Calculated properties

F⁻-induced Si–O bond scission in the SiGe model cluster SiH₂(GeH₃)-OH in water (3 further explicit waters, etchant at 1 mol/L, associative path) was studied in ωB97M-V/SMD//B3LYP-D4 (remark: this method missed its lab check), where its Gibbs free energy of the reactant complex relative to the separated reactants at 25 °C equals 21.2 kJ mol⁻¹ and its free energy of the adduct intermediate relative to the isolated reactants at 25 °C equals 30.2 kJ mol⁻¹.
Within r2SCAN+rVV10, a ferroelectric Pca2_1 Hf₀.₅Zr₀.₅O₂(001) film sandwiched between O-terminated RuO₂(100) electrodes under short-circuit conditions (8 cation planes thick, ordered alloy, rutile RuO2 strained to fit the film, abrupt single-domain model, polarization counted from cubic fluorite, with 1/2 O removed and 1/2 N added for each outermost cation at its top interface, polarized away from the top interface, planes counted from the interface that the polarization points away from) (remark: not checked against measurements; an electrode reconstructed) is found to have an out-of-plane component of the cation–anion relative polar displacement for cation layer 2 of 0.22 Å, an out-of-plane component of the cation–anion relative polar displacement for cation layer 3 of 0.24 Å, an out-of-plane component of the cation–anion relative polar displacement for cation layer 4 of 0.24 Å, an out-of-plane component of the cation–anion relative polar displacement for cation layer 5 of 0.24 Å, an out-of-plane component of the cation–anion relative polar displacement for cation layer 6 of 0.24 Å and an out-of-plane component of the cation–anion relative polar displacement for cation layer 7 of 0.23 Å.
Zn₂SnO₄ (P₄₁₂₂) doped with Ti on 6.25% of the Sn sites (7.7×10²⁰ cm⁻³) (periodic array of neutral dopants, at the undoped r2SCAN lattice, no spin-orbit coupling) was studied in TASK on r2SCAN geometries (remark: not checked against measurements), where its Ē_d − E_V of the lowest Ti d level in the CB equals 3.86 eV, its bottom of the lowest Ti d level in the conduction band, above the valence band edge equals 3.70 eV, its upper edge of the lowest Ti d resonance inside the conduction band, referenced to the VBM equals 3.98 eV, its filling of the lowest Ti d level in the conduction band equals 0.0 % and its share on Ti of the lowest Ti d level in the conduction band equals 85 %.
Within DFT-HSE06, a missing Ge atom close to the HfO₂/Ge(001) heterointerface (0.5 Å into the Ge from interface 1, the upper (001) face of Ge against HfO2, at a site bonded to 2 Ge + 2 O) (remark: one site in one model; one charge is only metastable; includes a wider rearrangement of the stack; not converged with the cell's size; this method missed its lab check; includes rebonding) is found to have a ΔQ between the relaxed geometries of charge states -1 and -2 of 35.7 amu^½ Å.
Within HSE06 on r2SCAN geometries, an O atom (bonded to 1 In and 2 Ga; 2.61 Å from the defect) at interstitial H (charge -1; as a hydroxyl; nearest metals Ga at 2.4 Å, In at 2.6 Å, Ga at 2.6 Å, Ga at 2.9 Å and In at 3.2 Å) in amorphous indium gallium oxide with an atomic In:Ga ratio of 1:5 (remark: such values missed their lab check; a learned potential made the glass; metals trap two of the electrons, and in HSE06 such forms are almost never as stable as charge +1; includes a lasting rearrangement of the glass) is found to have a ¹⁷O QCC (C_Q) of 6.08 MHz.
Within DFT-HSE06, Tc on the Ga site in cubic gallium phosphide (lowest formation energy configuration for each q) (remark: not checked against measurements) is found to have an acceptor ionization energy (0/-) of 1.76 eV, a pressure coefficient of the (0/-1) transition level relative to the valence band maximum of 0 meV/GPa and a pressure derivative of the (0/-1) level depth below the conduction-band minimum of -20 meV/GPa.
Mgᵢ diffusion in dimolybdenum nitride (Mo₂N) in I4₁/amd was studied in PBEsol on r2SCAN geometries (remark: not checked against measurements; the host's order may not be its lowest; the perfect host can distort, which makes this less sure; a lower path may be missing), where its migration energy for three-dimensional diffusion equals 0.60 eV and its formation energy of the highest transition state for Mg migration, referenced to bulk Mg equals 6.50 eV.
the reaction Ti(N(CH3)2)2Cl2* → Ti(N(CH3)2)Cl2* + N(CH3)2* on Al-terminated Al3Ti(110) precovered with 8.6 Cl per nm² (1.4 nm² cell) was studied in harmonic transition-state theory on RPBE//rev-vdW-DF2 (remark: the surface itself rearranges; the program warned about an electronic state; may include a further rebuilding of the surface; the layer is metastable; only an estimate, as no saddle converged; may be too fast, as any rise to the separated fragments isn't counted), where its log10 of the reactive sticking coefficient at 300 °C, neglecting site blocking by the layer equals -32.0.
Dissolved Ni in TaN in P-62m (rich limits set by the pure elements or spontaneous vacancies, ignoring other compounds) was studied in DFT-r2SCAN (remark: not checked against measurements; may not be converged with the cell's size; this route is in doubt), where its equilibrium E_a for interstitial diffusion from the ground-state site, Ta-rich equals 4.36 eV and its equilibrium E_a for interstitial diffusion from the ground-state site, N-rich equals 7.06 eV.
Within HSE06 on r2SCAN+rVV10 geometries, Pca2₁ HfO₂ with Ba on 6.25% and Mo on 6.25% of the cation sites (stress-free, one quasi-random Hf28Ba2Mo2O64 cell, uniform polarization reversal with oxygen crossing the cation planes, through Pbcm) (remark: not checked against measurements) is found to have a ferroelectric switching energy barrier of 152.5 meV per formula unit.
Ge-site N impurity at the 90-degree Shockley partial dislocation in germanium (Ge) in Fd-3m (Burgers vector 1/6⟨112⟩, line along ⟨110⟩, glide plane (111), core structure: glide set, with the double-period reconstruction, one defect per 16.1 Å of line) was studied in DFT-r2SCAN, where its shortest bond length of N at the dislocation core in the -1 charge state equals 1.89 Å, its Loewdin partial charge of the nitrogen atom at the dislocation core, for overall defect charge -1 equals -0.77 e, its distance from the dislocation core center to the most stable site, q = -1 equals 4.5 Å and its Voronoi excess volume, before segregation, of its most favourable core site at charge -1 equals -4.9 %.
the reaction Pt(CH3)2(CO)2(g) → Pt(s) + 3/2 C(s) + CO2(g) + 3/2 CH4(g) was studied in optB88-vdW//rev-vdW-DF2 (remark: this method missed its lab check, putting depositions too far uphill), where its reaction energy (electronic) equals -2.75 eV, its ΔG_rxn (200 °C, each gas at 1 bar) equals -3.29 eV, its ΔG_rxn (300 °C, each gas at 1 bar) equals -3.40 eV and its ΔG_rxn (400 °C, each gas at 1 bar) equals -3.50 eV.